First-principles data

According to r2SCAN+rVV10, a surface Ga atom (bonded to 3 O, and to N of the adsorbate; 1.0 Å below the adsorbate-free surface's top heavy atom) beside the adsorbed product of the step O-H* + Ta(NtBu)(NEt2)3 → O-Ta(NtBu)(NEt2)2* + HNEt2 on amorphous InGaZnO4 with 6.9 OH per nm² (coverage 0.86 per nm²) (remark: one small patch, and a learned potential made the glass; the surface is metastable, as it has a lower form; the product may have lower forms) has a min. Ga-O bond distance of 1.83 angstrom, a length of the longest gallium–oxygen bond of 1.90 angstrom and a Ga–N bond length to the adsorbate of 1.98 angstrom.